First-principles data

At the HSE06 level, RuWO5(110) surface (space group Pmma) (4.0 Å thin film) shows a work function of 5.51 eV. According to r2SCAN+rVV10, the (110) surface of W3Cr2 (space group P4/mmm) (8.6 Å film) has a work function of 4.97 eV. According to HISS, MoPt3Cu2(110) surface (space group P4/mmm) (11.7 Å thin film) has a work function of 4.99 eV. At the r²SCAN level, the (101) surface of Pt2Ni3 (space group I4/mmm) (5.3 Å film) shows a work function of 4.96 eV. At the HSE06 level, a (11-20)-oriented film of NiCuAl3 (about 8 Å thick, with indium in place of the outermost aluminum) shows a work function of 4.15 eV. According to r²SCAN, the (010) surface of SrMgAu (space group Pnma) (4.5 Å film) has a work function of 2.26 eV. At the GGA-PBEsol level, a (0001)-oriented film of Sc4Ir2Si (film thickness ~15 Å, plane indexed on the ordered lattice, Y replacing the outermost Sc atoms) shows a work function of 2.41 eV. According to r²SCAN, NiAuAgIn2(11-20) surface (space group P3m1) (6.6 Å thin film) has a work function of 4.45 eV. At the GGA-PBEsol level, a (110)-oriented film of FeCoZn (thickness ≈ 10 Å) shows a work function of 4.98 eV. According to r2SCAN+rVV10, Ti2CrZn(110) surface (space group P4/mmm) (6.5 Å thin film) has a work function of 4.47 eV. According to GGA-PBEsol, a (100)-oriented film of RhPdAs (film thickness ~8 Å, plane indexed on the ordered lattice, Co replacing the outermost Rh atoms) has a work function of 4.69 eV. At the vdW-DF3-opt1 level, the (010) surface of Pt2B (space group Pnnm) (8.4 Å film) shows a work function of 5.29 eV. According to AM05, Ca3Mg4(10-10) surface (space group P63/m) (8.1 Å thin film) has a work function of 1.85 eV. At the r2SCAN+rVV10 level, a sheet of Cu2Bi2O2SSe (space group P4mm) (2 layers) (remark: doubtful) shows a work function of 6.29 eV. According to WC, the (11-20) surface of In4GaTe3Se2 (space group R-3m) (8.4 Å film) has a work function of 4.35 eV. According to rev-vdW-DF2, the (100) surface of W2RuPt (space group I4/mmm) (7.8 Å film) has a work function of 5.02 eV. At the HSE06 level, ScTiO(110) surface (space group P4/nmm) (4.4 Å thin film) shows a work function of 3.22 eV. At the GGA-PBEsol level, the (010) surface of Ni5As2 (space group Ibam) (11.2 Å film) shows a work function of 4.72 eV. At the r²SCAN level, VCoSi(11-20) surface (space group R-3m) (5.6 Å thin film) shows a work function of 4.41 eV. According to HSE06, Ti4NbN4(100) surface (space group I4/m) (10.0 Å thin film) has a work function of 2.77 eV. At the HSE06 level, a (0001)-oriented film of Fe2Co3 (~10 Å slab cut parallel to the {111} planes of the cubic parent structure) (remark: not the ground state; doubtful) shows a work function of 4.77 eV. According to GAM, MgYAl4(10-10) surface (space group P-3m1) (9.5 Å thin film) has a work function of 3.36 eV. According to GGA-PBEsol, the (010) surface of Ca2Pt2GaSn3 (space group Cm) (6.6 Å film) has a work function of 3.94 eV. At the HISS level, the (101) surface of Rh2NiAl3 (space group P4/mmm) (11.2 Å film) shows a work function of 3.76 eV.